crystal & symmetry & system & functional & ionization potential [eV] & experiment \\
\hline
(010)-oriented orthorhombic Ga4As2O9 surface & #55 & - & r²SCAN & 6.70 & - \\
(110)-oriented orthorhombic K2P2S6 surface & #71 & - & r²SCAN+rVV10 & 5.46 & - \\
orthorhombic BaY2O4 (barium yttrium oxide) & #62 & (001) face & r²SCAN & 4.89 & - \\
MgZnSe2 & Pmn21 & (010) surface & r²SCAN & 6.44 & - \\
stannite Cu2ZnGeS4 & I-42m & (001) surface & r²SCAN & 4.92 & - \\
rhombohedral TlYS2 (thallium yttrium sulfide) & #166 & (0001) face & r²SCAN+rVV10 & 4.50 & - \\
tetragonal AgMg2AlS4 (silver magnesium aluminum sulfide) & #121 & (102) face & r²SCAN+rVV10 & 5.86 & - \\
(112)-oriented tetragonal CsN3 surface & #140 & - & r²SCAN & 4.64 & - \\
(11-20)-oriented rhombohedral ordered HgSe0.25S0.75 surface & #160 & - & r²SCAN & 5.69 & - \\
monoclinic SnMo2O8 (tin molybdenum oxide) & #13 & (010) face & r²SCAN & 9.03 & - \\
orthorhombic KSr2BiO5 (potassium strontium bismuth oxide) & #71 & (011) face & r²SCAN & 4.05 & - \\
(110)-oriented sphalerite-type CdSe surface & - & - & r²SCAN+rVV10 & 5.97 & CdSe (phase not stated): ionisation energy = 6.62 eV (single crystal, (110) face, 1x1 surface) \\
rock-salt MgS & Fm-3m & (100) surface & r²SCAN+rVV10 & 5.73 & - \\
orthorhombic GaCrSe3 (gallium chromium selenide) & #62 & (001) face & r²SCAN+rVV10 & 5.64 & - \\
Rb2Ge2S5 & C2/c & (100) surface & r²SCAN & 5.65 & - \\
monoclinic Ca3Ga2P4 (calcium gallium phosphide) & #15 & (10-1) face & r²SCAN & 4.13 & - \\